First-principles data

[r²SCAN] tetragonal iron boride Fe₄B [P4/mbm, #127]: net magnetic moment = 1.94 μB per atom [observed: Fe4B (amorphous): saturation moment per atom 1.59 μB (4.2 K)]